First-principles data

At the hybrid DFT (HSE06) level, the (0001) surface of Ba3Sr3Ca in P63/m (13.7 Å film) shows an electronic density of states near the Fermi level (within about 0.2 eV) of 1.272 states/eV per atom.